cubic Cu3TaTe2Se2 (F-43m, No. 216), (100) face by r2SCAN+rVV10 => γ_surf 0.59 J/m²
orthorhombic ZrNbNi6 (Cmmm, No. 65), (201) face, no spin by PBEsol => γ_surf 2.57 J/m²
orthorhombic Mo2SiSe2S4 (Cmm2, No. 35), (130) face by r2SCAN+rVV10 => γ_surf 0.96 J/m²
tetragonal TaGaAs (P4/nmm, No. 129), (001) face by r2SCAN => γ_surf 0.84 J/m²